DFT results

Within r2SCAN+rVV10, defective BaZrO3 in the perovskite structure with 1 O vacancy and 2 Ba-site Na per 8 f.u. (lowest arrangement found, stress-free, space group Pmm2) (remark: not checked against measurements) is found to have an effective coordination number of Na of 6.3, a largest displacement of Na from its ideal site of 0.52 Å, a mean bond length of Zr of 2.084 Å, a shortest bond of Zr of 1.947 Å, an effective coordination number of Zr of 5.7 and a largest displacement of Zr from its ideal site of 0.16 Å.
(Na, F) co-substituted perovskite BaTiO3 (1 Na on Ba sites and 1 F on O sites per 8 formula units) (lowest arrangement found, stress-free, space group P1) was studied in r2SCAN+rVV10 (remark: not checked against measurements; functionals give different space groups), where its effective coordination number of Na equals 10.0, its largest displacement of Na from its ideal site equals 0.34 Å, its mean bond length of Ti equals 1.943 Å, its shortest bond of Ti equals 1.818 Å, its effective coordination number of Ti equals 5.1 and its largest displacement of Ti from its ideal site equals 0.24 Å.